First-principles data

According to HSE06-D3(BJ)//r²SCAN+rVV10, the reaction Hf* + 4 F* + Al(CH3)3(g) → Hf vacancy + HfF3(CH3)(g) + AlF(CH3)2(g) at a top Hf atom (originally bonded to 6 F) on amorphous HfF$_4$ (1.39 nm² cell) (remark: r2SCAN+rVV10 missed its lab check on which materials etch; one site of one small amorphous model) has an overall reaction energy per removed atom of 2.83 eV.